DFT results

Ba3LaZr2Ti2N8 (space group P4mm) was studied in r2SCAN+rVV10, where its reflectance difference between polarizations at 1550 nm equals 70 points.